{"compound": "breakdown of AlH(CH3)Cl already adsorbed on Al/Ir-terminated IrAl(110) into AlHCl* and CH3*", "method": "harmonic transition-state theory on RPBE//rev-vdW-DF2", "remark": "a bond is so stretched that an adsorbate may be little more than its pieces", "log10 k_fwd (s⁻¹) at 200 °C": 3.0, "log10 k_fwd (s⁻¹) at 300 °C": 4.6, "log10 k_fwd (s⁻¹) at 400 °C": 5.8, "300 °C reverse rate constant per site at unit coverages, log10(k/s⁻¹)": 4.7}
{"compound": "MoBr adsorbed on Si-terminated tetragonal MoSi2(112) precovered with 12.1 O per nm²", "system": "1.24 nm² cell", "method": "rev-vdW-DF2", "remark": "the surface itself rearranges; the layer rearranges into a higher form than its reference, and a lower one may exist; the layer has a lower arrangement that the search missed; may include a further rebuilding of the surface", "net Bader charge of the adsorbate [e]": 0.57, "work-function difference between the surface with and without the adsorbate [eV]": 0.23, "wavenumber of the stiffest harmonic adsorbate mode [cm⁻¹]": 285}
{"compound": "gas-phase ligand-exchange TS for TaCl5 + SiH(CH3)3 → TaHCl4 + SiCl(CH3)3", "system": "via the spin-singlet route", "method": "ωB97X-D3(BJ)", "distance between the Si and Cl atoms of the bond being made [Å]": 2.43, "Si–Cl Mayer bond order (forming bond)": 0.54}
{"compound": "Ni2Si", "space_group": "Pnma", "system": "interstitial Si", "method": "RPBE + transition-state theory with r²SCAN vibrations", "remark": "the same calculation in r2SCAN missed its lab check on diffusion in compounds; its lowest form is Si on Ni's site plus Ni interstitial", "log₁₀ of the defect's own diffusivity parallel to c (cm²/s, not multiplied by defect concentration) at 300 °C": -8.0}
{"compound": "molybdenum thermal ALD on Mo(321), precursor MoCl5, second reactant O2, third reactant H2", "system": "doses: 10 Pa for 2 s then 100 Pa for 10 s then 100 Pa for 10 s, with 5 s purges", "method": "a mean-field microkinetic model on RPBE//rev-vdW-DF2 (worse than guessing on published processes)", "remark": "this model missed its lab check; every site acts as a step edge in the model; saturation is unsure, as dense layers rebuild the surface; no growth of Mo, with solid Mo4O11 favoured; that may be false, as this functional puts deposition too far uphill", "net areal density of Mo atoms added per cycle at 100 °C [atoms/nm²]": 0.00, "net areal density of Mo atoms added per cycle at 200 °C [atoms/nm²]": 0.00, "net areal density of Mo atoms added per cycle at 300 °C [atoms/nm²]": 0.00, "net areal density of Mo atoms added per cycle at 400 °C [atoms/nm²]": -0.010}
{"compound": "OH-terminated amorphous SiO2 (4.1 OH nm⁻²)", "system": "reaction [C5H9O2]* + Mo(CO)6 → [C5H9O2]Mo(CO)5* + CO at a full inhibitor layer of pivalic acid (bound by tBuCOOH + OH* → C5H9O2* + H2O; 2.8 per nm²), less one molecule per cell,, simulation cell cross-section 1.45 nm²", "method": "HSE06-D3(BJ)//r²SCAN+rVV10", "remark": "not checked against measurements; one patch of a glass that a learned potential made; the separated products may be too high; the slab has a lower form", "reaction energy including product desorption, relative to the separated reactants [eV]": 0.40}
{"compound": "wurtzite GaN", "space_group": "P6_3mc, #186", "system": "N-site Sb, charge +1, spin 1/2, about C1 symmetry, nucleus: Ga with 3 N at 1.93 Å and 1 Sb at 2.40 Å, 2.4 Å from the atom with the most spin", "method": "r²SCAN on HSE06 geometries", "⁶⁹Ga quadrupole coupling constant [MHz]": 17.6, "net spin within the atom's Voronoi cell [electrons]": -0.003}
{"compound": "zircon-type HfSiO4", "system": "Hf-site Ge, charge -1, spin 1/2, about C2v symmetry, nucleus: O with 1 Si at 1.63 Å, 1 Ge at 2.07 Å and 1 Hf at 2.23 Å, 2.07 Å from the atom with the most spin, mean of 2 alike", "method": "hybrid DFT (HSE06)", "remark": "this charge is never the stable one", "smallest-magnitude principal value of the ¹⁷O hyperfine tensor [MHz]": -89.9, "principal component of A(¹⁷O) with the second-largest magnitude [MHz]": -90.3, "oxygen-17 hyperfine interaction tensor eigenvalue farthest from zero [MHz]": -128, "A_iso^core(¹⁷O) [MHz]": 9.07}
{"compound": "bixbyite In2O3", "system": "In-site Cr, In site type: 6 × O at mean 2.19 Å, spin polarization 1 μB at q = +2 and 2 μB at q = +1", "method": "DFT (r2SCAN)", "remark": "the host also self-traps holes; such energies were too low in their lab check", "vertical valence-band-to-defect transition energy, initial charge +2 [eV]": 1.38}
{"compound": "NiSi(010) (clean surface, Pnma indexing, b = shortest axis)", "system": "Si atom (bonded to 2 H and 2 Cl, and to Si of the surface) of intact adsorbed SiH2Cl2, adsorbed at a surface density of 0.89 × 10¹⁴ per cm²", "method": "RPBE ΔSCF on r²SCAN+rVV10 geometries", "remark": "not checked against measurements; the thin slab distorts; the surface is metastable, as it has a lower form; at best metastable, as a reacted form is lower", "Si 2p3/2 XPS chemical shift vs. Si bonded to 2 H and 2 Cl in SiH2Cl2 vapor with the adsorbate-free surface's work function added [eV]": -3.56}
{"compound": "F atom loss from gaseous RuOF to form RuO", "method": "B2GP-PLYP-D3(BJ)//ωB97X-D3(BJ)", "remark": "not checked against measurements; a ground state's spin is unsure; spin-contaminated", "0 K bond dissociation energy [eV]": 4.66}
{"compound": "gaseous Li(OAc)", "system": "name: (acetato)lithium", "method": "binary-encounter-Bethe (BEB) theory on Hartree-Fock orbitals with an ωB97M-V threshold", "remark": "not checked against measurements", "electron-impact ionisation rate coefficient for Maxwellian electrons at kT = 2 eV [m³/s]": 1.4e-16, "electron-impact ionisation rate coefficient for Maxwellian electrons at kT = 3 eV [m³/s]": 1.3e-15, "electron-impact ionisation rate coefficient for Maxwellian electrons at kT = 5 eV [m³/s]": 9.2e-15, "electron-impact ionisation rate coefficient for Maxwellian electrons at kT = 10 eV [m³/s]": 5.2e-14}